| Compound | Case | Functional | Remark | Result |
|---|---|---|---|---|
| Ru(C5H5)2/NiO(100) (clean surface) | intact molecule, surface coverage 0.73 nm^-2 | rev-vdW-DF2//r2SCAN+rVV10 | not checked against measurements; no Hubbard U | energy of adsorption, negative when adsorption is favorable -0.66 eV |
| O$_2$ on Rh(211) in the presence of preadsorbed EtCp (1.7 ligands/nm²) | A = 1.78 nm² | optB88-vdW//rev-vdW-DF2 | the same calculation in rev-vdW-DF2 missed its lab check on clean surfaces; it may split as it lands | E$_{ad}$ (negative = bound) -2.39 eV |